First-principles data

crystal  symmetry  system  functional  remark  result
rutile TiO2 supercell (8 formula units) containing 1 oxygen vacancy and 2 Sc substituting for Ti  -  lowest arrangement found, (101) film clamped to the lattice of RuO2, space group P1  DFT-PBEsol  not checked against measurements  strain energy E_strain relative to the zero-stress cell 52.9 meV per formula unit; mean in-plane stress (positive for tension) -9.0 GPa; basal-parameter misfit strain imposed on the film plane (+ tensile, − compressive) -3.88 %; in-plane misfit strain from the c lattice constant (tensile positive) 1.66 %
4H-silicon carbide  -  N–H complex (N_i–H_i), 4H polytype, charge +1, spin 1/2, about Cs symmetry, nucleus: Si with 1 N at 1.77 Å and 3 C at 1.82 to 1.88 Å, 1.77 Å from the atom with the most spin  DFT-HSE06  the isotropic part lacks core polarization  ²⁹Si isotropic hf coupling (Axx + Ayy + Azz)/3 13.9 MHz; axial component b of the ²⁹Si hyperfine tensor (A∥ = a + 2b) -0.26 MHz
gas-phase reaction SnHCl3 → SnHCl2 + Cl  -  -  PBE0-D3(BJ)  -  bond dissociation enthalpy (BDE) at 298 K 360.1 kJ/mol; entropy of reaction at 298 K and 1 bar 144 J/(mol K)
[WO2(OH)2(H2O)2](aq) + C6H6O(aq) = [WO2(C6H5O)(OH)(H2O)2](aq) + H2O  -  ligand, in any protonation state: phenolate  ωB97M-V/SMD//B3LYP-D4 with 12 explicit outer waters plus a DLPNO-CCSD(T) correction found without them  not checked against measurements, and ωB97M-V/SMD's mean absolute error on binding constants is 1.8 log units  base-10 logarithm of the equilibrium constant at 25 °C 2.0
zinc-blende gallium phosphide  F-43m  phosphorus–gallium divacancy (V_P–V_Ga), charge +1, spin 1/2, about Cs symmetry  DD-PBE0 on HSE06 geometries  -  spin population summed over all Ga atoms 0.10 electrons; spin population summed over all P atoms 0.91 electrons
Ruddlesden-Popper Sr3Sn2O7  -  stress-free, space group Cmc21, the ideal Ruddlesden-Popper cell's axes a ≤ b, single domain at 0 K and fixed strain  DFT (LDA)  not checked against measurements  smallest principal component of the static permittivity tensor 12.6; intermediate principal static dielectric constant 14.6; static relative permittivity εr (maximum principal value) 18.7
SiH3CH3 adsorbed on Si-terminated tetragonal MoSi2(112)  -  -  detailed balance with unit sticking on rev-vdW-DF2  this method missed its lab check on binding energies  log10 of the thermal desorption rate constant k_des in s⁻¹ at 200 °C 11.8; log10 of the thermal desorption rate constant k_des in s⁻¹ at 300 °C 12.2; log10 of the thermal desorption rate constant k_des in s⁻¹ at 400 °C 12.4
P-doped 4H-SiC (P6₃mc, 0.781% of C sites substituted, 3.8×10²⁰ cm⁻³)  -  periodic array of neutral dopants, site beside 4 Si (quasi-cubic), at the undoped r2SCAN lattice, site symmetry 3m, no spin-orbit coupling  DFT-r2SCAN  not checked against measurements; another form is close in energy, and other methods may prefer it  VBM energy of the doped crystal relative to the pristine VBM, after alignment at the host cores -0.004 eV; valence-band-edge spectral weight after doping 99 %; atom-projected weight of P at the valence band edge EV 0.6 %; ΔE_CBM (doped minus undoped, host cores aligned) -0.043 eV; remaining spectral weight at the bottom of the conduction band 90 %; projection of the CBM state onto P 1.4 %
Ti at the Σ11 (332)[1-10] symmetric tilt grain boundary in bcc Mo  -  substituting for Mo 3.8 Å from the boundary plane, one solute atom per 0.93 nm²  DFT-r2SCAN  this method missed its lab check  impurity segregation energy with respect to the substitutional position in bulk Mo (negative = attractive) 0.12 eV
In(NH2)2 + H⁺ + 2e⁻ channel in the electron ionization of gas-phase InH(NH2)2  -  -  PBE0-D3(BJ)//ωB97X-D3(BJ)  not checked against measurements  thermochemical onset at 0 K 16.52 eV
unsupported 8-cation-layer (110) slab cleaved from ferroelectric o-ZrO2 (Pca21)  -  polar axis c, with 2 H2O taken up on each face per 37 Å² cell  r²SCAN+rVV10  not checked against measurements  surface stress f along the 5.08 Å cell axis (f > 0 for tension) -1.11 N/m; τ⊥ (surface stress normal to the 5.08 Å cell edge, tension positive) -0.93 N/m; unsigned shear surface stress along the cell's 5.08 Å side 0.00 N/m
gaseous Mo(CO)2(PF3)  -  name: dicarbonyl(trifluorophosphine)molybdenum  ωB97X-D3(BJ)  -  ZPE 0.763 eV